{"compound": "Bi2AsS2", "space_group": "C2/m", "system": "temperature: 600, carriers: electrons, doping: 19", "method": "r2SCAN meta-GGA", "ratio of the best axis's peak power factor with electrons at 600 K by AMSET to the worst axis's at that doping": 13.3, "peak figure of merit with electrons at 600 K for an assumed lattice": 0.42, "electrons' deformation potential [eV]": 3.6, "electronic permittivity, as AMSET was given it": 15.1}